Computed values

1. diamond cubic Si (Fd-3m), interstitial Sc, charge 0, spin 3/2, about Td symmetry, nucleus: Si with 4 Si at 2.34 to 2.35 Å, 4.54 Å from the atom with the most spin, mean of 12 alike: PBEsol on HSE06 geometries (remark: the ground state is unsure; sensitive to the k-mesh) Voronoi atomic spin population ρ 0.018 electrons
2. α-quartz silica, niobium incorporated on the silicon sublattice (NbSi), charge 0, spin 1/2, about C2 symmetry, nucleus: Nb with 4 O at 1.89 to 1.90 Å, part of the defect and with the most spin: PBEsol on HSE06 geometries Voronoi atomic spin population ρ 0.720 electrons
3. 4H-silicon carbide, oxygen–chlorine complex (Oᵢ–Cl_C), 4H polytype, charge 0, spin 1/2, on the quasi-cubic site of C, about Cs symmetry, nucleus: Si with 4 C at 1.90 to 1.91 Å, 3.38 Å from the atom with the most spin: HSE Voronoi atomic spin population ρ 0.017 electrons, PAW-sphere s spin population of the atom 0.006 electrons, l = 1 component of the spin population in the atom's PAW sphere 0.007 electrons, d-projected spin magnetization within the atom's PAW sphere 0.001 electrons
4. beta-silicon nitride, aluminum incorporated on the silicon sublattice (AlSi), charge 0, spin 1/2, about Cs symmetry, nucleus: Si with 4 N at 1.72 to 1.77 Å, 1.77 Å from the atom with the most spin, mean of 2 alike: HSE Voronoi atomic spin population ρ 0.001 electrons, PAW-sphere s spin population of the atom -0.003 electrons, l = 1 component of the spin population in the atom's PAW sphere -0.006 electrons, d-projected spin magnetization within the atom's PAW sphere 0.005 electrons
5. monoclinic HfO2 (P21/c), P on O's site, charge +2, spin 1/2, on the O site with 3 Hf at a mean 2.08 Å, about C1 symmetry, nucleus: Hf with 6 O at 2.04 to 2.20 Å and 1 P at 2.50 Å, 2.5 Å from the atom with the most spin: HSE (remark: this charge is never the stable one) Voronoi atomic spin population ρ 0.047 electrons, l = 1 component of the spin population in the atom's PAW sphere 0.002 electrons, d-projected spin magnetization within the atom's PAW sphere 0.034 electrons